First-principles data

At the HSE06 on r²SCAN geometries level, a Ga atom (bonded to 4 O; 3.20 Å from the defect) at interstitial H (charge -1; as H on metal; nearest metals Ga at 1.6 Å, Zn at 3.0 Å, In at 3.0 Å, Zn at 3.1 Å and Ga at 3.2 Å) in a-InGaZnO₄ model prepared by cooling at 270 K/ps (remark: such values missed their lab check; a learned potential made the glass; usually not the lowest form at this charge; includes a lasting rearrangement of the glass) shows a quadrupole coupling C_Q of ⁷¹Ga of -20.8 MHz.